With PBEsol, we obtain for Cs1 H4 N2 Rb1 in Pm a formation energy from the elements of -0.38 eV/atom.
Calculations on Cu5 Sn1 in C2 with r2SCAN yield a formation energy from the elements of 0.05 eV/atom.
With MACE-MPA-0 (machine-learned potential), we obtain for Ir1 La1 Pt1 in Imma a formation energy from the elements of -0.90 eV/atom.
With LDA, we obtain for In1 Mg2 N4 Sb1 in Pmn21 (remark: doubtful: it includes the strain energy of another functional's geometry) a formation energy from the elements of -0.48 eV/atom.